| compound | symmetry | functional | electron effective mass [m_e] |
|---|---|---|---|
| C14H28Cu2O20 | P-1 | r2SCAN+rVV10 | 11.00 |